Calculated properties

formula; symmetry; case; method; mean atomic volume [A^3/atom]
SOF2; Pmn21; -; r²SCAN+rVV10; 15
orthorhombic Cs2Ge11; Ama2, #40; nonmagnetic calculation; r2SCAN; 25
hexagonal BaMgMo3O8; P6_3mc, #186; -; r²SCAN+U; 15
orthorhombic K2FeO3; Pbcn, #60; -; r²SCAN+U; 15
tetragonal Pd6ZnBi; P4/mmm, #123; -; r2SCAN; 16
orthorhombic CsSnBi; Cmc2_1, #36; -; r2SCAN; 44
orthorhombic ThAsTe2; Cmcm, #63; -; r²SCAN+rVV10; 29
tetragonal Sc2Ir4ZnAl; P4/mmm, #123; -; r2SCAN; 15